Compound	Case	Functional	Remark	Result
bare Ru(0001)	band of the symmetric Ru-C stretch of CH2 bonded to C and three Ru (mixed with the skeletal bend at Ru bonded to C and 9 Ru; one mode per cell) at the reacting site after the step ZnEt2 → ZnEt* + Et*, 1.0 nm² cell	PBEsol	the product may have lower forms	d_avg of the bonds involved in the stretching mode 2.170 Å
α-cristobalite SiO2(101) with 4.9 single silanols per nm²	band of the O-H stretch of weakly hydrogen-bonded OH bonded to B (one mode per cell) at the reacting site before the step B-O-H* + HfCl4 → B-O-HfCl3* + HCl (earlier: BCl3 binds at O-H and loses Cl as HCl, then H2O replaces the grafted group's Cl with OH, releasing HCl (twice)), 1.6 nm² cell	r2SCAN+rVV10	-	d_avg of the bonds involved in the stretching mode 0.967 Å; interatomic force constant along the bond axis, from the Cartesian Hessian 47.1 eV/Å²; hydrogen-bonding distance r(H···O) 2.39 Å
clean Ge(001)-(2×1) surface	band of the antisymmetric Si-Cl stretch of Cl bonded to Si (mixed with the bend of GeH bonded to three Ge; 2 modes per cell) at the reacting site after the step SiH2Cl2(g) → SiHCl2* + H* (at the two atoms of one dimer (bare Ge and bare Ge)), 2.6 nm² cell	PBEsol	the product may have lower forms	d_avg of the bonds involved in the stretching mode 2.061 Å
OH–Si(111) with one OH on every atop site	band of the O-H stretch of OH bonded to Si (8 modes per cell) at the reacting site before the step O-H* + HfCl4 → O-HfCl3* + HCl, 1.2 nm² cell	PBEsol	an idealized termination	d_avg of the bonds involved in the stretching mode 0.975 Å
adsorbate-free Mo(110)	band of the C-H stretch of CH bonded to two C and Mo (one mode per cell) at the reacting site before the step C5H5* → C5H4* + H* (earlier: Cp is adsorbed alone), 1.1 nm² cell	r2SCAN+rVV10	-	d_avg of the bonds involved in the stretching mode 1.081 Å; interatomic force constant along the bond axis, from the Cartesian Hessian 33.6 eV/Å²
hydroxylated monoclinic HfO2(-111), with 2.3 terminal OH and 2.3 bridging OH per nm²	band of the Hf-O stretch of OH bonded to two Hf (mixed with the antisymmetric Hf-O stretch of O bonded to three Hf and Mo; one mode per cell) at the reacting site after the step O-H* + MoF6 → O-MoF5* + HF, 1.3 nm² cell	r2SCAN+rVV10	other bonds also changed, which the equation doesn't show; the product may have lower forms	d_avg of the bonds involved in the stretching mode 2.043 Å; interatomic force constant along the bond axis, from the Cartesian Hessian 11.4 eV/Å²
(0001)-oriented β-Si₃N₄ with 6.0 NH₂ and 6.0 NH surface species per nm²	band of the antisymmetric N-H stretch of weakly hydrogen-bonded NH2 bonded to Hf and Si (the higher in wavenumber of 2 such; one mode per cell) at the reacting site after the step N-H* + N-Hf(NH2)3* → (N)2Hf(NH2)2* + NH3 (earlier: HfCl4 binds at N-H and loses Cl as HCl, then NH3 replaces the grafted group's Cl with NH2, releasing HCl (three times)), 1.5 nm² cell	PBEsol	the product may have lower forms	d_avg of the bonds involved in the stretching mode 1.024 Å
hydroxylated α-Al₂O₃(0001) surface with 15.3 bridging OH groups per nm²	band of the Al-O stretch of OH bonded to two Al (5 modes per cell) at the reacting site before the step O-H* + O-HfCl3* → (O)2HfCl2* + HCl (earlier: HfCl4 binds at O-H and loses Cl as HCl), 1.4 nm² cell	rev-vdW-DF2	-	d_avg of the bonds involved in the stretching mode 1.815 Å
Si₀.₅Ge₀.₅(100) with OH bonded to each dimer's Si and H bonded to its Ge, alternating from side to side along the dimer row	band of the C-H stretch of CH3 bonded to N (one mode per cell) at the reacting site after the step O-H* + Hf(NMe2)4 → O-Hf(NMe2)3* + HNMe2, 1.2 nm² cell	PBEsol	one random arrangement of the alloy; the product may have lower forms	d_avg of the bonds involved in the stretching mode 1.112 Å
adsorbate-free Ir(111)	band of the Si-H stretch of SiH bonded to three Ir (one mode per cell) at the reacting site after the step SiH2Cl* → SiH2* + Cl* (earlier: SiH2Cl2 dissociates at its bond to Cl), 1.0 nm² cell	rev-vdW-DF2	one H had left the Si atom beforehand, which the equation doesn't show; the product may have lower forms	d_avg of the bonds involved in the stretching mode 1.494 Å
bare (101̄0) facet of AlN	band of the symmetric Si-C stretch of CH3 bonded to Si (mixed with the antisymmetric Al-N stretch of N bonded to three Al and Si; the lower in wavenumber of 2 such; one mode per cell) at the reacting site after the step SiMe3(NMe2) → SiMe3* + NMe2*, 0.9 nm² cell	r2SCAN+rVV10	the product may have lower forms	d_avg of the bonds involved in the stretching mode 1.867 Å; interatomic force constant along the bond axis, from the Cartesian Hessian 14.6 eV/Å²; proportion of the band due to the named motion 55 %
bare (100) facet of TiN	band of the antisymmetric Si-C stretch of CH3 bonded to Si (mixed with the rock of CH3 bonded to Si; the lower in wavenumber of 2 such; 2 modes per cell) at the reacting site after the step SiMe3Cl → SiMe3* + Cl*, 1.2 nm² cell	PBEsol	the product may have lower forms	d_avg of the bonds involved in the stretching mode 1.886 Å
a-InGaZnO₄ surface at a coverage of 6.9 OH/nm²	band of the symmetric Ga-C stretch of CH3 bonded to Ga (one mode per cell) at the reacting site before the step O-GaMe2* + H2O → O-GaMe(OH)* + CH4 (earlier: GaMe3 binds at O-H and loses Me as CH4), 1.2 nm² cell	rev-vdW-DF2	one small patch, and a learned potential made the glass	d_avg of the bonds involved in the stretching mode 1.966 Å
bare (110) facet of InP	band of the symmetric Hf-Cl stretch of Cl bonded to Hf and In (mixed with the Hf-P stretch of P bonded to Hf and three In; one mode per cell) at the reacting site after the step HfCl4 → HfCl3* + Cl*, 1.5 nm² cell	PBEsol	the product may have lower forms	d_avg of the bonds involved in the stretching mode 2.331 Å
bare Rh(111)	band of the Mo-Cl stretch of Cl bonded to Mo (one mode per cell) at the reacting site before the step MoO2Cl* → MoO2* + Cl* (earlier: MoO2Cl2 dissociates at its bond to Cl), 1.0 nm² cell	r2SCAN+rVV10	-	d_avg of the bonds involved in the stretching mode 2.263 Å; interatomic force constant along the bond axis, from the Cartesian Hessian 14.2 eV/Å²